Computed values

Task: estimate the BLYP result for the (110) surface of AgAlO2 in I-42d (7.0 Å film).
Answer: electron affinity (EA) 4.19 eV

Task: estimate the r2SCAN+rVV10 result for Va(Mn)× in Cr₅MnSi₂ in P4̄m2 (32-atom supercell, referenced to the pure elements).
Answer: defect formation energy 2.18 eV